At the transition-state theory on r²SCAN+rVV10 level, the reaction N-H* + MoO2(acac)2 → N-MoO2(acac)* + Hacac (MoO2(acac)2 = bis(acetylacetonato)dioxomolybdenum) at a full inhibitor layer of acetic acid (bound by AcOH + NH2* → C2H3O2* + NH3; 4.3 per nm²) on amorphous Si3N4 with 4.3 NH2 and 4.3 NH per nm² (1.16 nm² cell, gas at 10 Pa) (remark: not checked against measurements; an unconfirmed saddle; its edge-sharing tetrahedra may be unusually reactive; one patch of a glass that a learned potential made; the slab has a lower form; with estimated vibrations) shows a k_B T² d ln k/dT for the reaction from the adsorbed state at 250 °C of 1.84 eV, a log10 of the forward prefactor in s⁻¹ at 250 °C, with the adsorbed state as the initial state of 10.4, a log k (base 10, k in s⁻¹) for the surface reaction from the adsorbed state at 250 °C of -7.3, a log10(k_−1/s⁻¹) for the reverse step at 250 °C of 3.2 and a base-10 logarithm of the reactive sticking coefficient, 250 °C of -17.0.

At the PBEsol ΔSCF on r²SCAN+rVV10 geometries level, an N atom (bonded to H, C and N; donating an H bond to N) of intact adsorbed 1,2,4-triazole on clean TiN(100) surface (at a coverage of 0.86/nm²) (remark: its lab check passed, but had no case like this) shows a binding energy of the N 1s photoemission line (zero at the Fermi level, calibrated using one measured line) of 401.77 eV and a N 1s BE shift from the substrate signal of 4.33 eV.

According to optB88-vdW//r²SCAN+rVV10, the reaction AsH3 → AsH2* + H* (opening one of the surface's Si-Si bonds) on Si(100) (2×1) reconstructed surface with every dimer atom capped by one H (simulation cell cross-section 1.18 nm²) (remark: not checked against measurements) has a reaction energy before product desorption, relative to the separated reactants of -0.55 eV.

According to DFT-HSE06, wurtzite AlN with Zr on 18.8% of the cation sites and compensating vacancies on 6.25% of the cation sites (stress-free, one quasi-random Al36Zr9N48 cell, single domain) (remark: not checked against measurements) has a stiffness tensor element c11 of 304 GPa, a stiffness tensor element c12 of 130 GPa, a stiffness tensor element c13 of 115 GPa, a stiffness tensor element c33 of 251 GPa and a stiffness tensor element c44 of 96 GPa.

At the CCSD(T)//ωB97X-D3(BJ) level, the gas-phase dissociative ionization e⁻ + La(OMe)2 → La(OMe) + OCH3⁺ (rearranged) + 2 e⁻ (remark: not checked against measurements) shows a thermochemical reaction threshold ΔE(0 K) of 11.70 eV.

According to HSE06 on r²SCAN geometries, an In atom (with a share of the trapped electrons; neighbours O at 2.14, 2.28 and 2.50 Å; nearest metal Zn at 2.94 Å; 2.51 Å from the defect) at an O vacancy holding one H (charge -1; as H on metal; the missing O was bonded to 1 In, 1 Ga and 1 Zn; nearest metals Ga at 1.8 Å, Zn at 2.0 Å, In at 2.5 Å, Zn at 3.0 Å and Zn at 3.3 Å) in a-In–Ga–Zn–O with cation ratio In:Ga:Zn = 2:1:2 (remark: such values missed their lab check, which had only other elements; a learned potential made the glass; it may ionize in a larger cell; metals trap two of the electrons, and in HSE06 such forms are almost never as stable as charge +1; includes a lasting rearrangement of the glass) has a ¹¹⁵In NQCC (C_Q) of -302 MHz and an asymmetry η_Q of the quadrupole coupling tensor of 0.85.

At the optB88-vdW//rev-vdW-DF2 level, decomposition of adsorbed Al(CH₃)₃I to adsorbed Al(CH₃)₂I and adsorbed CH₃ on the Cu(111) surface (remark: this method puts whole depositions too far uphill; an adsorbate has partly split) shows a reaction energy E_rxn, non-interacting separate adsorbates of -0.19 eV.

According to DFT-r2SCAN, α′-Ag₃In (remark: not checked against measurements) has a resistivity–mean free path product, constant-λ approximation of 9.12 ×10⁻¹⁶ Ω m².

At the ωB97M-V//ωB97X-D3(BJ) level, the gas-phase reaction W(C₂H₄)(CO)₅⁻ → W(C₂H₄)(CO)₄⁻ + CO (remark: not checked against measurements; the ion is at best metastable) shows a ΔE_diss(0 K) of 0.23 eV.

According to r²SCAN+rVV10//rev-vdW-DF2, the reaction Ru(C6H6)(chd)* + O* → Ru(cyclo[CH2CHCHCHCHCH])(C6H6)* + OH* on Ru(0001) precovered with 5.0 O per nm² (1.59 nm² cell, chd: 1,3-cyclohexadiene) (remark: the same calculation in rev-vdW-DF2 missed its lab check on clean surfaces' barriers) has a transition-state energy relative to the separately adsorbed reactants of 1.99 eV.

According to DD-r²SCAN, N incorporated on the O sublattice complexed with a H interstitial in wurtzite zinc oxide (minimum-energy configuration at every charge state) (remark: not checked against measurements) has an algebraically smallest eigenvalue of P_ij, the elastic dipole tensor, in the 0 charge state (positive if the crystal expands) of -0.2 eV, an intermediate eigenvalue of the elastic dipole tensor in charge state 0 (positive for lattice expansion) of 4.1 eV and an elastic dipole tensor, max. principal value (q = 0, > 0 for expansion) of 4.7 eV.

According to rev-vdW-DF2, PF₃* on I-precovered Mo(110), 3.4 I nm⁻² (cell cross-section 1.75 nm^2) has a net Bader charge of the adsorbate of -0.38 e, a ΔWF on adsorption of 0.18 eV and a highest-frequency harmonic mode of the adsorbate of 756 cm⁻¹.

According to DFT-r2SCAN, an O atom (bonded to 3 In; 3.23 Å from the defect) at an O vacancy holding one H (charge +1; as H on metal; the missing O was bonded to 1 In, 1 Ga and 1 Zn; nearest metals Ga at 2.0 Å, Zn at 2.0 Å, In at 2.5 Å, Zn at 3.2 Å and In at 3.4 Å) in am-InGaZnO₄ (remark: not checked against measurements; a learned potential made the glass; without the cell's charged background, about 0.2 eV higher per unit of positive charge; with the core hole its sign may differ) has a ΔE_B(O 1s, initial state) with respect to the pristine-film O average of -0.20 eV and an initial-state ΔBE(O 1s) vs. the same atom without the defect of 0.00 eV.

At the transition-state theory on optB88-vdW//r²SCAN+rVV10 level, the reaction [CHO2]* + Ru(EtCp)2 → EtCp* + [CHO2]Ru(EtCp) (Ru(EtCp)2 = bis(ethylcyclopentadienyl)ruthenium) at a full inhibitor layer of HCOOH (bound by HCOOH + OH* → CHO2* + H2O; 4.1 per nm²), less one molecule per cell, on a-SiO₂ with an OH site density of 4.1 sites/nm² (lateral cell area 1.45 nm², under 10 Pa of gas) (remark: not checked against measurements; from a constrained structure, not a true saddle; one patch of a glass that a learned potential made; the constraint may raise the top; the slab has a lower form; with estimated vibrations) shows a log k (base 10, k in s⁻¹) for the surface reaction from the adsorbed state at 250 °C of -20.9.

At the ωB97M-V//ωB97X-D3(BJ) level, the splitting of RuCl(NH₂)⁺ in vacuum into neutral RuCl and the NH₂ cation (remark: not checked against measurements) shows a ΔE_diss(0 K) of 5.50 eV.

According to ωB97M-V//ωB97X-D3(BJ) (ωB97X-V for some structures), the gas-phase oxidative addition Ru(PhEt) + NH3 → RuH(PhEt)(NH2) (PhEt: ethylbenzene) (remark: this method missed its lab check on transition metals' reaction enthalpies) has a reaction enthalpy ΔH_r (298 K) of -156.6 kJ/mol, a reaction Gibbs free energy (T = 100 °C, p = 1 bar) of -94.6 kJ/mol, a reaction Gibbs free energy (T = 200 °C, p = 1 bar) of -77.7 kJ/mol, a reaction Gibbs free energy (T = 300 °C, p = 1 bar) of -61.0 kJ/mol and a reaction Gibbs free energy (T = 400 °C, p = 1 bar) of -44.4 kJ/mol.

At the r²SCAN+rVV10 level, the polar o-phase of HfO₂ (Pca2₁) ((011)-oriented layer strained biaxially by -1%, whole-crystal polarization flip in which oxygen goes through the planes of metal atoms, by way of Pbcm) shows an average volume per cation in the transition-state structure of 32.03 Å³ and a calculated energy gap (at the transition state) of 5.0 eV.

According to r²SCAN-D4//ωB97X-D3(BJ), the gas-phase dissociation Si(nBu)F3 → Si(nBu)F2 + F (remark: not checked against measurements) has a BDE(0 K) of 6.89 eV.

At the r²SCAN+rVV10 level, wurtzite ZnO doped with 50% Ca on the cation sites (stress-free, one Zn₂₄Ca₂₄O₄₈ SQS, homogeneous ferroelectric reversal along the path through the layered-hexagonal nonpolar reference) (remark: not checked against measurements) shows a transition-state energy for polarization switching, relative to the initial polar state of 20.2 meV per formula unit, a relative energy of the reversed state (initial state = 0, dopants not redistributed) of 1.7 meV per formula unit and a P_s along c (ΔP/2) of 34.7 μC/cm2.

At the r²SCAN+rVV10 level, a short-circuited Cr(001)/PbTiO₃(001)/Cr(001) capacitor with a tetragonal P4mm film (17 cation layers, PbO-terminated, bcc Cr strained to match the film, abrupt interfaces, single domain) (remark: not checked against measurements) shows a lowest eigenvalue of the in-plane strain tensor of the electrode matched to the film (tension positive) of -2.8 % and an algebraically larger principal strain of the electrode made commensurate with the film (compression negative) of -2.8 %.

At the PBEsol ΔSCF on r²SCAN+rVV10 geometries level, a surface Ga atom (bonded to 3 O and F; 3.0 Å below the surface's top heavy atom; one of 4 alike) of fluorinated β-Ga2O3(010), with 2.9 terminal F and 8.7 bridging F per nm² (remark: its lab check passed, but had no case like this; the surface is metastable, as it has a lower form) shows a Ga 2p3/2 BE shift from the substrate signal of 0.34 eV.

According to DFT-r2SCAN, an added Mo atom in a-Ta₃₆Si₁₄N₅₀ (geometry-optimized from the largest cavities, site average) (remark: not checked against measurements; a learned potential made the glass; the glass settled further at some sites) has a solution energy relative to bulk Mo of 0.71 eV.

According to DFT-r2SCAN, Ge-doped GaN (P63mc, 2.08% of Ga sites substituted, 9.2×10²⁰ cm⁻³) (periodic dopants in the neutral charge state, lattice vectors of the r2SCAN-relaxed undoped host) (remark: the same calculation in HSE06 missed its lab check) has a [m_opt(SOC) − m_opt(no SOC)]/m_opt(no SOC) for the rigid-band pristine host with the same number of electrons of 0.0 %.

According to B3LYP-D4/C-PCM, transition state 1 of the aqueous Si(OH)₃-NHSiH₃ + HF reaction (Si-N cleavage, silicon nitride cluster model) (3 further explicit waters, etchant at 1 mol/L, associative path; at this point: Si-F forms) has a distance between the central Si and the leaving N of 1.872 Å, an imaginary-mode frequency ν_i (magnitude) of 119 cm⁻¹, a length of the forming Si–F bond of 2.445 Å and an attack angle relative to the bond to the leaving group of 179 degrees.

According to B2GP-PLYP-D3(BJ)//ωB97X-D3(BJ), the gas-phase ion-pair formation e⁻ + AlH3(OH2) → AlH3⁻ + H2O⁺ + e⁻ (remark: not checked against measurements) has a thermochemical reaction threshold ΔE(0 K) of 12.94 eV.

According to DFT-HSE06, oxygen vacancy with incorporated sulfur near the interface between amorphous HfO₂ and the amorphous InGa₃Zn₂O₈ beneath it (0.2 Å into the a-HfO₂ from interface 1) (remark: one site in one model; the glass itself may hold the carrier; includes a wider rearrangement of the stack; this method missed its lab check) has a +4/0 trap level above the valence band edge of amorphous InGa₃Zn₂O₈ of 2.74 eV.

At the rev-vdW-DF2 with spin-orbit coupling level, a 5-layer stack of WS2 in AbA BcB AbA CaC AcA stacking (sites lettered from the bottom, anions in capitals) (remark: not checked against measurements) shows an average electrostatic potential at the atoms of layer 2 relative to those of layer 1 (layers numbered from the bottom) of -50.7 mV, an average electrostatic potential at the atoms of layer 3 relative to those of layer 2 (layers numbered from the bottom) of 59.9 mV, an average electrostatic potential at the atoms of layer 4 relative to those of layer 3 (layers numbered from the bottom) of 59.9 mV and an average electrostatic potential at the atoms of layer 5 relative to those of layer 4 (layers numbered from the bottom) of -8.4 mV.

According to transition-state theory on r²SCAN+rVV10, the reaction OH* + Hacac → acac* + H2O (Hacac = acetylacetone (enol)) on monoclinic ZrO₂(-111), hydroxylated (4.5 bridging OH per nm²) (lateral cell area 1.33 nm², under 10 Pa of gas) (remark: this method missed its lab check on sticking probabilities; an upper limit; no saddle was found; with estimated vibrations) has a common logarithm of the net per-site reaction rate in s⁻¹ at 150 °C, competition from other reactions ignored of 4.4, a common logarithm of the net per-site reaction rate in s⁻¹ at 250 °C, competition from other reactions ignored of 4.3, a common logarithm of the net per-site reaction rate in s⁻¹ at 350 °C, competition from other reactions ignored of 4.3 and a common logarithm of the net per-site reaction rate in s⁻¹ at 450 °C, competition from other reactions ignored of 4.1.

At the DFT-r2SCAN level, a Zn atom (bonded to 5 O at 2.00 to 2.12 Å) in a-In–Ga–Zn–O with cation ratio In:Ga:Zn = 1:3:2 (no defects, quench #4) (remark: such values missed their lab check; a learned potential made the glass) shows a ⁶⁷Zn NMR quadrupolar coupling parameter C_Q of -15.3 MHz and an asymmetry η_Q of the quadrupole coupling tensor of 0.26.

At the RPBE on rescaled r²SCAN geometries level, brittle cleavage parallel to the (0001) crystallographic plane of tantalum nitride in No. 187 (isostructural with WC, split between atomic planes initially 1.44 Å apart, exposing Ta on one face and N on the opposite face) (remark: not checked against measurements; may be of another magnetic state) shows a relaxed work of separation W_sep in the 1×1 surface cell (both surfaces combined) of 6.74 J/m^2, an unrelaxed work of separation (both surfaces combined) of 9.83 J/m^2 and a σ_max of the rigid traction–separation curve (estimated at the r²SCAN peak position) of 81.4 GPa.

According to B3LYP-D4/C-PCM, the third transition state in the aqueous cleavage of the Si-N bond of Si(OPO(OH)2)(OH)2-NHSiH3 (a cluster model of nitride in phosphoric acid) by acid hydrolysis with H3O⁺ (3 further explicit waters, etchant at 1 mol/L, associative path; at this point: Si-N breaks) has a distance between the central Si and the leaving N of 2.565 Å and an imaginary-mode frequency ν_i (magnitude) of 107 cm⁻¹.

According to HSE06 on r²SCAN geometries, a Ga atom (with a share of the trapped electrons; neighbours O at 1.85, 1.87 and 1.96 Å; nearest metal In at 2.74 Å; 3.33 Å from the defect) at interstitial H (charge -1; as a hydroxyl; nearest metals In at 2.5 Å, In at 2.7 Å, Zn at 2.7 Å, In at 2.8 Å and Ga at 3.0 Å) in amorphous In-Ga-Zn oxide (In:Ga:Zn = 2:1:1) (remark: such values missed their lab check; a learned potential made the glass; metals trap two of the electrons, and in HSE06 such forms are almost never as stable as charge +1; includes a lasting rearrangement of the glass; the sign means little, as η is near 1) has a ⁷¹Ga NMR quadrupolar coupling parameter C_Q of -16.1 MHz and an asymmetry η_Q of the quadrupole coupling tensor of 0.97.